Computed values

We ran PET-OMat-S (machine-learned potential) on the (110) face of ScVAu4 in P4/mmm (slab thickness = 9.7 Å) and found that its surface energy γ is 1.0 J/m^2.

When Zn incorporated on the Cu sublattice in Sr3Au4Cu2 in C2/m (sublattice concentration 1/6) is calculated with HSE06, the near-Fermi-level density of states (DOS, window half-width ≈ 0.4 eV) is 0.344 states/eV per atom.

We ran HSEsol on the (11-20) face of EuCdPb in P63mc (slab thickness = 10.0 Å) (remark: doubtful) and found that its near-Fermi-level density of states (DOS, window half-width ≈ 0.2 eV) is 0.164 states/eV per atom.

When Sr4PdAu7Sn2Ge6 in I-42m is calculated with SG4, the near-Fermi-level density of states (DOS, window half-width ≈ 0.4 eV) is 0.431 states/eV per atom.